First-principles data

Crystal; Symmetry; observed; Theory; Shear modulus [GPa]; Young's modulus [GPa]
Sc₂Mo₂C₃; C2/m; -; r²SCAN; 118; 286
ScV₃O₉; C2/c; -; r2SCAN+U; 24; 57
alpha-GaPO₄; P3₁21; -; r²SCAN; 29; 71
LaAgSb₂; P4/nmm; -; r²SCAN; 32; 83
HfVGa; I4/mmm; -; r2SCAN+rVV10; 66; 169
Hf₂ZrGeO₈; I-42m; -; r²SCAN; 45; 126
ordered Zr₀.₅Ti₀.₅As; P6₃mc; -; r²SCAN; 75; 188
MgAs₂; I4₁22; -; r2SCAN+rVV10; 20; 52
SrMg6Sn2; P4/mmm; -; r²SCAN; 25; 61
Ta₂NbS₆; C2/m; -; r²SCAN; 21; 52
Ca2Ge; Pnma; -; r2SCAN+rVV10; 24; 60
Cu₇Ti₁₀S₂₀; Cm; -; r2SCAN+rVV10; 43; 111
Y₅BS₄; I4/m; -; r2SCAN+rVV10; 66; 160
Sr₃TiVO₇; I4mm; -; r2SCAN+U; 86; 216
PbFe2(AsO4)2(OH)2; C2/m; -; r2SCAN+U; 46; 120
CuCd₂GaSe₂S₂; Cm; -; r2SCAN+rVV10; 20; 53
Ce₂NiRu; P2₁/c; -; r²SCAN; 12; 34
Fe₃NiP₂; Pmc2₁; -; r²SCAN; 98; 256
LuCuO₂; R-3m; -; r²SCAN; 40; 110
CdI₂; I-42d; CdI2 (CdI2 type, P-3m1): shear modulus 8.51 GPa (298 K, Hill average of single-crystal elastic constants, Brillouin scattering); r2SCAN+rVV10; 6; 15
CoAl4; Cmmm; -; r²SCAN; 75; 185
HfNb₅C₆; C2/m; -; GGA-PBEsol; 213; 520
La₅BiAs₄; R-3m; -; r2SCAN+rVV10; 40; 100
Ca₃Al₂TiSi₃O₁₃F₂; P-1; -; r²SCAN; 80; 201